Formula & Symmetry & Functional & V/N [Å³ per atom] \\
\hline
Sn3Ge4Si2C & Cm & GFN1-xTB (tight binding) & 22 \\